crystal; symmetry; functional; result
LaAg2InO4; P-3m1; HSE; lowest optical-branch frequency at the BZ center (negative for an imaginary mode) 26.85 cm-1
orthorhombic Cu1 Pt1 W2; No. 47; optB88-vdW; "density of states N(E) averaged over approximately EF ± 0.2 eV 0.559 states/eV per atom; mean Fermi velocity ⟨vF⟩ 4.834 10⁵ m/s"
tetragonal Hf2 W1 Zr1; No. 123; GGA-PBEsol; "D_calc 13.17 g/cm³; mean nearest-neighbour (NN) spacing 2.898 Å; unit cell dimension a 3.328 Å; c 7.195 Å; average distance from the Hf site to its 13 nearest neighbors 3.091 Å"
orthorhombic Si6 Ta2 W1; No. 21; TPSS; density of states N(E) averaged over approximately EF ± 0.2 eV 0.283 states/eV per atom
In2Ga4P3Sb3; P3m1; r²SCAN; lowest optical-branch frequency at the BZ center (negative for an imaginary mode) 31.09 cm-1
tetragonal Ag1 Y2 Zr2; No. 139; HSE; calculated electronic band gap 0.0 eV
tetragonal Al2 Bi1 Sb1 Sc2; No. 107; PET-OMat-S (machine-learned potential); "elastic stiffness constant C44 7.71 GPa; Poisson's ratio (Hill) 0.371; vL (polycrystal) 3.766 km s⁻¹; isotropic aggregate VS 1.706 km s⁻¹; Debye temperature (elastic) 202.1 K"
trigonal Co2 Ge2 Hf1 Zn1; No. 164; HSE; calculated electronic band gap 0.0 eV